Task: estimate the PET-OMat-S (machine-learned potential) result for PtCoGa (P$\bar{1}$, triclinic).
Answer: volume 13.7 Å³/atom

Q: What does MACE-MPA-0 (machine-learned potential) give for K$_{5}$LiSb$_{2}$ (R$\bar{3}$m, rhombohedral)?
A: The volume is 37.6 Å³/atom.